InSbSe₃ (space group No. 36), 121Sb Mössbauer spectroscopy
functional: r²SCAN+rVV10
isomer shift at Sb nuclei (InSb standard): -6.63 mm/s
e²qQ for Sb: 2.19 mm/s
electric field gradient V_zz at Sb: -4.99 ×10²¹ V/m²
η_Q(Sb): 0.32

GdNiO₂ (space group No. 12)
functional: r²SCAN+U shifted to the HSE06 gap
photon energy at which the direct absorption coefficient reaches 1 μm⁻¹: 3.03 eV
calculated absorption edge offset above E_g: 0.09 eV
photon energy at which the direct absorption coefficient reaches 10 μm⁻¹: 3.06 eV
direct-transition absorption coefficient α(589 nm): 0.00 per μm
ideal solar cell efficiency for a 0.5 μm thick absorber with direct absorption only: 4.1 %

Pb₂As₃O₆Br (space group No. 11)
functional: DFT-r2SCAN
formation energy relative to the convex hull: 0.0 meV per atom
cohesive energy of the solid: 4.04 eV per atom
density ρ: 5.87 g/cm^3
formation energy per atom including spin-orbit coupling: -1.271 eV per atom

SrCu₄TiO(PO₄)₄ (space group No. 90)
functional: DFT-r2SCAN
B/G: 2.08
longitudinal acoustic velocity: 5.78 km s⁻¹
speed of sound (transverse waves): 3.13 km s⁻¹
mean sound velocity v_m: 3.49 km s⁻¹
θ_D: 457 K
κ_L,min: 1.3 W m-1 K-1